Computed values

Within r²SCAN, LiBiBO3 (P-1) is found to have an EFG tensor eigenvalue Vzz for Li of -0.102 ×10²¹ V/m², a ηQ(Li) of 0.94, a magnitude of the Li quadrupole coupling constant of 0.098 MHz, a maximum lithium nuclear quadrupole resonance (NQR) frequency of 0.056 MHz, an EFG tensor eigenvalue Vzz for Bi of -123 ×10²¹ V/m² and a ηQ(Bi) of 0.32. Within r²SCAN, Sc2ZrAl2 (Cmcm) is found to have an EFG tensor eigenvalue Vzz for Zr of -3.46 ×10²¹ V/m², a ηQ(Zr) of 0.13, a magnitude of the Zr quadrupole coupling constant of 14.7 MHz and a maximum zirconium nuclear quadrupole resonance (NQR) frequency of 4.41 MHz. Within r²SCAN+rVV10, Rb2CuRhBr6 (P-3m1) is found to have an EFG tensor eigenvalue Vzz for Rb of 1.96 ×10²¹ V/m², a ηQ(Rb) of 0.00, a magnitude of the Rb quadrupole coupling constant of 6.31 MHz, a maximum rubidium nuclear quadrupole resonance (NQR) frequency of 3.16 MHz, an EFG tensor eigenvalue Vzz for Cu of 2.09 ×10²¹ V/m² and a ηQ(Cu) of 0.00. CdCoP4O12 (C2/c) was studied in r²SCAN+U, where its EFG tensor eigenvalue Vzz for Cd equals 3.44 ×10²¹ V/m², its ηQ(Cd) equals 0.82, its EFG tensor eigenvalue Vzz for Co equals -9.16 ×10²¹ V/m², its ηQ(Co) equals 0.87, its magnitude of the Co quadrupole coupling constant equals 93.0 MHz and its maximum cobalt nuclear quadrupole resonance (NQR) frequency equals 18.3 MHz. LaRhTe (P6_3/mmc) was studied in r²SCAN, where its EFG tensor eigenvalue Vzz for La equals -0.70 ×10²¹ V/m², its ηQ(La) equals 0.00, its magnitude of the La quadrupole coupling constant equals 3.48 MHz, its maximum lanthanum nuclear quadrupole resonance (NQR) frequency equals 0.745 MHz, its EFG tensor eigenvalue Vzz for Rh equals 11.8 ×10²¹ V/m² and its ηQ(Rh) equals 0.00. CaAg2Ge2 (I4/mmm) was studied in r²SCAN, where its EFG tensor eigenvalue Vzz for Ca equals 0.83 ×10²¹ V/m², its ηQ(Ca) equals 0.00, its magnitude of the Ca quadrupole coupling constant equals 0.816 MHz, its maximum calcium nuclear quadrupole resonance (NQR) frequency equals 0.175 MHz, its EFG tensor eigenvalue Vzz for Ag equals -1.24 ×10²¹ V/m² and its ηQ(Ag) equals 0.00. Within r²SCAN, LaCu5Ga7 (Imm2) is found to have an EFG tensor eigenvalue Vzz for La of 2.65 ×10²¹ V/m², a ηQ(La) of 1, a magnitude of the La quadrupole coupling constant of 13.2 MHz and a maximum lanthanum nuclear quadrupole resonance (NQR) frequency of 2.53 MHz. Within r²SCAN, Y2IrAl4Ge2 (I4/mmm) is found to have an EFG tensor eigenvalue Vzz for Ge of -0.66 ×10²¹ V/m², a ηQ(Ge) of 0.00, a magnitude of the Ge quadrupole coupling constant of 3.11 MHz and a maximum germanium nuclear quadrupole resonance (NQR) frequency of 0.518 MHz. Rb3Ti3P7S25 (P63) was studied in r²SCAN+rVV10, where its EFG tensor eigenvalue Vzz for Rb equals -2.71 ×10²¹ V/m², its ηQ(Rb) equals 0.18, its magnitude of the Rb quadrupole coupling constant equals 8.74 MHz, its maximum rubidium nuclear quadrupole resonance (NQR) frequency equals 4.39 MHz, its EFG tensor eigenvalue Vzz for Ti equals -1.47 ×10²¹ V/m² and its ηQ(Ti) equals 0.50. Within r²SCAN+rVV10, RbAuTe (P6_3/mmc) is found to have an EFG tensor eigenvalue Vzz for Rb of -1.85 ×10²¹ V/m², a ηQ(Rb) of 0.00, a magnitude of the Rb quadrupole coupling constant of 5.97 MHz, a maximum rubidium nuclear quadrupole resonance (NQR) frequency of 2.99 MHz, an EFG tensor eigenvalue Vzz for Te of -40.6 ×10²¹ V/m² and a ηQ(Te) of 0.00. Within r²SCAN, LaMgAgSn2 (I-4m2) is found to have an EFG tensor eigenvalue Vzz for La of 4.79 ×10²¹ V/m², a ηQ(La) of 0.00, a magnitude of the La quadrupole coupling constant of 23.9 MHz, a maximum lanthanum nuclear quadrupole resonance (NQR) frequency of 5.11 MHz, an EFG tensor eigenvalue Vzz for Mg of -0.67 ×10²¹ V/m² and a ηQ(Mg) of 0.00. Within r²SCAN, CaSnGeO5 (C2/c) is found to have an EFG tensor eigenvalue Vzz for Ca of 5.93 ×10²¹ V/m², a ηQ(Ca) of 0.54, a magnitude of the Ca quadrupole coupling constant of 5.85 MHz, a maximum calcium nuclear quadrupole resonance (NQR) frequency of 1.22 MHz, an EFG tensor eigenvalue Vzz for Sn of -15.7 ×10²¹ V/m² and a ηQ(Sn) of 0.21.